RPBE//rev-vdW-DF2 gives the reaction Al(C2H5)3* → Al(C2H5)2* + C2H5* on Al-terminated θ-CuAl2(001) precovered with 1.1 dmap per nm² (1.83 nm² cell, dmap: 1-dimethylamino-2-propoxide) (remark: the saddle has no imaginary mode on a rigid slab; the saddle is mainly another motion than the bond's breaking; the clean surface's cell may differ in width) an ETS(covered) − ETS(clean), both relative to the gas phase of 0.23 eV. optB88-vdW//rev-vdW-DF2 predicts that the reaction IrF6* → IrF5* + F* on Ir(111) precovered with 7.8 Si per nm² (1.03 nm² cell) (remark: the same calculation in rev-vdW-DF2 missed its lab check on clean surfaces' barriers; the surface itself rearranges; it binds differently on the clean surface; further bonds break past the saddle; the top lies below the separated reactants or products) has an ETS(covered) − ETS(clean), both relative to the gas phase of -2.38 eV. RPBE//rev-vdW-DF2 gives RhF* → Rh* + F* on B-precovered Rh(111) (23.8 B/nm²) (slab area 1.01 × 10⁻¹⁴ cm² per cell) (remark: the layer has a lower arrangement that the search missed; the saddle has no imaginary mode on a rigid slab; the surface itself rearranges; counts from the reactant's rearranged layer) an ETS(covered) − ETS(clean), both relative to the gas phase of -2.51 eV. r²SCAN+rVV10//rev-vdW-DF2 predicts that the reaction Ru(dmbd)(CO)3* → Ru(CH3C(CH)C(CH2)CH3)(CO)3* + H* on Ru(0001) precovered with 10.1 H per nm² (1.59 nm² cell, dmbd: 2,3-dimethylbutadiene) (remark: the same calculation in rev-vdW-DF2 missed its lab check on clean surfaces' barriers; the search may have missed a lower arrangement of the layer; it binds differently on the clean surface) has an ETS(covered) − ETS(clean), both relative to the gas phase of 1.25 eV.